{"compound": "NaCaAl4Ge3As", "space_group": "P3m1", "system": "temperature: 300", "method": "Boltzmann equation in PET-MAD, on a structure that the potential relaxed and DFT didn't", "coherence fraction κ_C/κ_L at 300 K (MLIP, BTE) [%]": 2.16, "relative weight of the four-phonon channel in the scattering of phonons that carry heat, from MLIP-based Boltzmann transport at 300 K [%]": 9.7, "phonon MFP at 50% of cumulative κ_L at 300 K from the Boltzmann transport equation with an MLIP [nm]": 24.8, "lattice contribution to the a-axis thermal conductivity at 300 K (MLFF + BTE) [W/m·K]": 6.62, "κ_ph,b (300 K, MLIP + BTE) [W/m·K]": 6.62, "κ_L along c at 300 K (MLIP-BTE) [W/m·K]": 1.28}